First-principles data

r²SCAN gives a (001) slab of GdRhSi$_3$ (space group I4mm) a r2SCAN E$_{act}$ for H$_2$_ads dissociation of 0.48 eV, a dissociative adsorption barrier of gas-phase H$_2$ (r2SCAN) of 0.40 eV, a r2SCAN energy of H$_2$ fragments coadsorbed on neighboring sites of 0.37 eV, a H$_2$ dissociation TS energy (r2SCAN) of 0.40 eV and an adsorption energy of the undissociated H$_2$ molecule with the r²SCAN meta-GGA of -0.08 eV.